First-principles data

1. Hf₂InB₂ in Cmmm: HSE06 hybrid DFT calculated band gap 0.00 eV
2. InCu₃O₂(110) in Cmce, t_film = 9.2 Å: HSE06 hybrid DFT calculated band gap 1.09 eV